With r2SCAN, we obtain for plutonium silicide (Pu3Si2) (space group P2_1/c, no. 14) an avg. Bader charge (Pu) of 0.86 e and an avg. Bader charge (Si) of -1.29 e. With r2SCAN+rVV10, we obtain for Ca2Y3Te6 (space group C2/m) an avg. Bader charge (Ca) of 1.45 e, an avg. Bader charge (Y) of 1.81 e and an avg. Bader charge (Te) of -1.39 e. With r2SCAN+U, we obtain for Ta2CrO5N (space group Pc, no. 7) an avg. Bader charge (Cr) of 1.89 e, an avg. Bader charge (Ta) of 2.96 e, an avg. Bader charge (O) of -1.27 e and an avg. Bader charge (N) of -1.49 e. Calculations on the Mg-Au-Bi compound MgAu2Bi (space group P4/mmm, no. 123) with r2SCAN yield an avg. Bader charge (Mg) of 1.64 e, an avg. Bader charge (Au) of -1.00 e and an avg. Bader charge (Bi) of 0.36 e.